Simulation summary

[r²SCAN] La₃Mg₇Rh₄ (space group C2/m): elastic constant (C44) = 36.8 GPa, elastic constant (C55) = 22.4 GPa, elastic constant (C66) = 23.5 GPa, elastic constant (C15) = -1.3 GPa, elastic constant (C25) = 1.4 GPa, elastic constant (C35) = -2.7 GPa
[r²SCAN+U] Mn3NpO6F2 (space group C2/m): mean Bader charge (Mn) = 1.80 e, mean Bader charge (Np) = 2.78 e, mean Bader charge (O) = -1.09 e, mean Bader charge (F) = -0.82 e